rev-vdW-DF2//r2SCAN+rVV10 gives the etch step (*N)2Si(OH)2 + H2O(g) → (*N)Si(OH)3 + *NH (H2O breaking the Si-N back bond; once the site has reacted with 1 H2O) on a-Si3N4 with 4.3 NH2/nm² and 4.3 NH/nm² (1.16 nm² slab cell, reaction at the Si with starting bonds of 1.63 and 1.66 Å to O and 1.75 and 1.79 Å to N, of which the 1.75 Å one is cleaved) (remark: r2SCAN+rVV10 missed its lab check on barriers; its edge-sharing tetrahedra may be unusually reactive; one patch of a glass that a learned potential made; one site of one small amorphous model; the surface is metastable, as it has a lower form) a forward barrier from the adsorbed state of 1.69 eV, a barrier height relative to the separated reactants of 1.15 eV and an Ea (reverse) of 0.90 eV. rev-vdW-DF2 on r2SCAN+rVV10 geometries predicts that the reaction Si-H + H2O → Si-OH + H2 of one molecule with one Si-H bond in amorphous SiCN:H dielectric whose H atomic fraction is 21% (represented by Si46N32C26H28) (at the bond with the lowest TS energy found) (remark: barely checked against measurements; the glass is a bond-switching model; this glass's gap and easiest reactions may be those of defects; probably about 0.2 eV too low, to judge by coupled cluster on molecules) has an activation barrier ΔE‡ referenced to the molecule's most stable precursor state at the bond of 1.45 eV. RPBE//r2SCAN+rVV10 predicts that the ligand transfer F* + AlCl(CH3)2 → CH3* + AlFCl(CH3), which hands CH3 to a top Si atom (originally bonded to 3 O and 1 F) on amorphous SiO2 with 4.1 F/nm² (1.45 nm² supercell) (remark: r2SCAN+rVV10 missed its lab check on barriers; a higher saddle may lie on the way; one patch of a glass that a learned potential made) has an activation energy Ea, referenced to the adsorbed state of 1.18 eV, a TS energy relative to separated reactants of 1.32 eV, a reverse barrier from the adsorbed products of 1.64 eV and an overall barrier including desorption (largest rise from any state to a later one) of 1.32 eV. rev-vdW-DF2//r2SCAN+rVV10 predicts that the ligand transfer Cl* + Al(CH3)3 → CH3* + AlCl(CH3)2, which hands CH3 to a top Ni atom (originally bonded to 5 Cl) on NiCl2(10-14) surface (1.44 nm² supercell) (remark: r2SCAN+rVV10 missed its lab check on barriers; a lower path may exist; its electronic state is in doubt; no saddle was found; the product has a lower form) has an activation energy Ea, referenced to the adsorbed state of 1.12 eV and an overall barrier including desorption (largest rise from any state to a later one) of 1.12 eV. rev-vdW-DF2//r2SCAN+rVV10 gives the reaction SiH3CH3(g) → SiH2CH3* + H* (dissociative adsorption; SiH2CH3 goes to the Ga atom and H to the Ge atom) at the two atoms of one dimer (bare Ge and bare Ga) on unpassivated, adsorbate-free Ge(001) surface, 2×1 (2.56 nm² supercell) (remark: r2SCAN+rVV10 missed its lab check on barriers; one fragment hasn't reached its own site) an Ea (relative to the adsorbed state) of 0.77 eV, a transition state energy with respect to the isolated reactants of 0.40 eV and an Ea,overall (largest energy increase from any state to a later one) of 0.77 eV. RPBE//r2SCAN+rVV10 predicts that the etch step *Al + *OH + HF(g) → *Al-F + H2O(g) (HF turning OH into H2O) on OH- and H-covered (10-10) face of AlN (one OH on each topmost aluminum, one H on each topmost nitrogen) (cell area 0.93 nm²) (remark: not checked against measurements; the surface is metastable, as it has a lower form) has a forward barrier from the adsorbed state of 0.51 eV, a barrier height relative to the separated reactants of 0.09 eV, a reverse barrier from the adsorbed products of 0.30 eV and an overall energy barrier (largest increase from any state to a subsequent one, including desorption) of 0.51 eV. optB88-vdW//r2SCAN+rVV10 gives the reaction NiCp2 → Ni(C5H5)* + C5H5* (NiCp2 = bis(cyclopentadienyl)nickel) on bare Ru(0001) slab (surface cell area 1.01 nm²) (remark: r2SCAN+rVV10 missed its lab check on barriers; a higher saddle may lie on the way; crowded by its periodic images; the adsorbed molecule has a nearly broken bond) an activation energy Ea referenced to the adsorbed state of 0.25 eV. optB88-vdW//r2SCAN+rVV10 gives the reaction HfCp2Cl2 → HfC10H10Cl* + Cl* (HfCp2Cl2 = dichlorobis(cyclopentadienyl)hafnium) on a-Ta2O5 with an OH site density of 4.7 sites/nm² (surface cell area 1.27 nm²) (remark: r2SCAN+rVV10 missed its lab check on barriers; one patch of a glass that a learned potential made; the slab has a lower form) an activation energy Ea referenced to the adsorbed state of 0.68 eV and a TS energy relative to separated reactants of -0.90 eV. ωB97M-V//r2SCAN+rVV10 gives the reaction C3H9OSi* + H2O → C3H10OSi + OH* at a full inhibitor layer of (dimethylamino)trimethylsilane (bound by SiMe3(NMe2) + H* → SiC3H9* + C2H7N; 2.7 per nm²) on a-Al2O3 with an OH site density of 7.2 sites/nm² (surface cell area 1.11 nm²) (remark: r2SCAN+rVV10 missed its lab check on layers' densities and losses; a higher saddle may lie on the way; one patch of a glass that a learned potential made; other bonds change too; the slab has a lower form) an activation energy Ea referenced to the adsorbed state of 1.41 eV and a TS energy relative to separated reactants of 0.52 eV. rev-vdW-DF2//r2SCAN+rVV10 predicts that the etch step *WBr + *Br → WBr2(g) (the W is an adatom, and takes Br from the terrace) on (110) surface of tungsten carrying 3.5 Br per nm² on the terrace (1.13 nm² supercell) (remark: not checked against measurements; a higher saddle may lie on the way; its electronic state is in doubt) has an activation energy of 0.37 eV. r2SCAN+rVV10 predicts that the reaction Ru(C6H6)(chd) → Ru(C6H6)* + chd* (Ru(C6H6)(chd) = (benzene)(1,3-cyclohexadiene)ruthenium) on bare Mo(110) slab (surface cell area 1.12 nm²) (remark: this method missed its lab check on barriers; crowded by its periodic images; from a constrained structure, not a true saddle; the adsorbed molecule has a nearly broken bond) has an activation energy Ea referenced to the adsorbed state of 0.96 eV. RPBE//r2SCAN+rVV10 gives the reaction Si-H* + ZrCl4 → Si-ZrCl3* + HCl (ligand exchange on a hydrogen-ended surface) on Si(100)-(2×1), with one H on each dimer atom (1.18 nm² cell) (remark: not checked against measurements) an Ea (relative to the adsorbed state) of 1.66 eV, a transition state energy with respect to the isolated reactants of 2.16 eV, a reverse barrier from the adsorbed products of 0.17 eV and an overall energy barrier including desorption (largest rise from any state to a later one) of 2.16 eV. RPBE//r2SCAN+rVV10 predicts that the ligand transfer F* + SiCl3(CH3) → Cl* + SiFCl2(CH3), which hands Cl to the added Al atom (originally bonded to 5 F) on α-AlF3(01-12) with one added AlF3 unit (1.92 nm² cell) (remark: r2SCAN+rVV10 missed its lab check on barriers; a lower path may exist; the barrier may be largely the molecule's release from another site) has an activation energy Ea, referenced to the adsorbed state of 1.08 eV, a TS energy relative to separated reactants of 1.39 eV, a reverse barrier from the adsorbed products of 1.60 eV and an overall barrier including desorption (largest rise from any state to a later one) of 1.39 eV. RPBE//r2SCAN+rVV10 gives the etch step *TaCl3 + *Cl → TaCl4(g) (the Ta is an adatom, and takes Cl from the terrace) on (110) surface of tantalum carrying 4.9 Cl per nm² on the terrace (1.23 nm² supercell) (remark: not checked against measurements; a higher saddle may lie on the way) an activation energy of 0.47 eV. rev-vdW-DF2//r2SCAN+rVV10 gives the reaction Cl* + H* → HCl(g) (recombinative desorption) at neighbouring atoms of two dimers in one row (Ge-Cl and Ge-H) on H-terminated Si0.5Ge0.5(001)-(2×1) apart from the reaction site, pseudomorphically strained to Si (−2.0%) (2.36 nm² supercell) (remark: r2SCAN+rVV10 missed its lab check on barriers; a state with two lone dangling bonds may have a lower, spin-polarized form; no saddle was found; one random arrangement of the alloy) an activation energy of 2.27 eV and an overall energy barrier including desorption (largest rise from any state to a later one) of 2.27 eV. optB88-vdW//r2SCAN+rVV10 predicts that the reaction N-H* + GeCl4 → N-GeCl3* + HCl on amorphous Si2N2O (1.7 NH2/nm², 3.4 OH/nm², 3.4 NH/nm²) (surface cell area 1.18 nm²) (remark: r2SCAN+rVV10 missed its lab check on barriers; includes a surface proton's move; its edge-sharing tetrahedra may be unusually reactive; one patch of a glass that a learned potential made; the slab has a lower form) has an activation energy Ea referenced to the adsorbed state of 0.71 eV.